DFT results

(0001)-oriented Sc$_{6}$Sn$_{2}$O surface (space group P$\bar{3}$m1), 5.1 Å film by PBEsol → electronic DOS in a window of about ±0.2 eV centered on the Fermi energy 1.436 states/eV per atom
Sr$_{2}$B$_{2}$S$_{5}$ (space group P1), $\mathrm{Sb_{S}}$ (site 5 of 5), 1 in 20 by r²SCAN+D3(BJ) (remark: doubtful: it includes the strain energy of another functional's geometry) → ΔE$_{sub}$ 3.74 eV
2H-YCuO$_{2}$, $\mathrm{P_{Cu}}$, 1 in 8 by SOGGA (remark: doubtful) → calculated largest E$_{g}$ near the Fermi energy 0.593 eV [measured: undoped YCuO2 (phase not stated): optical gap 3.5 eV]
Ru$_{5}$Ni$_{3}$ (space group C2/m) by MACE-MPA-0 (machine-learned potential) → volume 12.9 A^3/atom
(100)-oriented orthorhombic yttrium nickelate surface, 11.0 Å film by HSE06 → magnetization M 0.20 Bohr magnetons per atom
wurtzite beryllium monoxide, $\mathrm{Co_{Be}}$, 1 in 36 by PBEsol → net magnetic moment of the simulation cell (spin only) 3 Bohr magnetons, largest local spin magnetic moment μ$_{spin}$ 2.288 Bohr magnetons
Sr2Ti2Sb2OF2 (space group I4/mmm), S substituting for Sb, 1 in 8 by r2SCAN → electronic DOS in a window of about ±0.4 eV centered on the Fermi energy 0.324 states/eV per atom
(10$\bar{1}$0)-oriented Hf$_{3}$Ir$_{3}$GaGe$_{2}$ surface (space group P$\bar{6}$2m), 11.3 Å film by HSE06 → electronic DOS in a window of about ±0.2 eV centered on the Fermi energy 0.457 states/eV per atom
(10$\bar{1}$0)-oriented MgYNi$_{2}$Si$_{2}$ surface (space group P$\bar{3}$m1), 10.5 Å film by PBEsol → surface formation energy 2.16 J/m²
TiTa$_{2}$Nb$_{3}$Ge$_{3}$ (space group R3) by HSE06 → formation energy from the elements -0.06 eV/atom
Mg$_{3}$Hf$_{2}$TaN$_{6}$ (space group C2/m) by r2SCAN → volume 10.9 A^3/atom
Mn$_{2}$SnF$_{6}$ (space group P$\bar{3}$1m) by HISS → largest local spin magnetic moment μ$_{spin}$ 4.472 Bohr magnetons